First-principles data

formula & symmetry & case & method & remark & result \\
\hline
tetragonal Cu$_3$PdPt$_2$(110) surface & P4/mmm & d$_{slab}$ = 7.7 Å & MS-B86bl & doubtful: it includes the strain energy of another functional's geometry & surface energy per unit area 1.8 J m-2 \\
ZrAgZnSn & Pmmm & Sc substituting for Zr, 1 in 8 & HSE & - & density of states within about 0.4 eV of the Fermi energy 0.288 states/eV per atom \\
monoclinic C$_2$N$_4$SrZn & P2$_1$/m & point defect O$_{N}$ (site 2 of 3), sublattice concentration 1/16 & r²SCAN & - & substitution energy E$_{sub}$ -0.8 eV \\
MgTa2O6 & P42/mnm & Mn substituting for Mg, 1 in 4 & PBEsol+DMFT & - & max. long-lived d moment (PM state) 4.800 Bohr magnetons; highest instantaneous on-site magnetic moment of the d electrons 4.821 Bohr magnetons \\
trigonal LaMgRu & P31m & neutral point defect V$_{Ru}$ (next to 6 La and 3 Mg), 27-site supercell, all Δμ = 0 relative to the elemental phases & r²SCAN & - & E$_{form}$ -0.2 eV \\
Mg$_2$NiY & - & film, in (001) orientation,, around 12 Å in thickness, indices relative to the ordered structure's axes, outermost Mg exchanged for Zn & GGA-PBEsol & - & density of states within about 0.2 eV of the Fermi energy 0.578 states/eV per atom \\
orthorhombic AuCa$_3$Pd$_2$ & Cmmm & - & r²SCAN & - & cell volume per atom 22 Å3/atom \\
orthorhombic As$_2$CoLaNi & Cmme & point defect Ga$_{As}$ (4-fold site), sublattice concentration 1/12 & r2SCAN-L & doubtful: it includes the strain energy of another functional's geometry & substitution energy E$_{sub}$ 0.7 eV \\